Simulation summary

At the r2SCAN+SOC level, Be6Hg2Mg3ZnTe12 (Cm) (remark: doubtful: it includes the strain energy of another functional's geometry) shows a mixing enthalpy with respect to P3m1 Be3HgZn2Te6 and P3m1 Be3HgMg2Te6 of 2.493 meV per atom.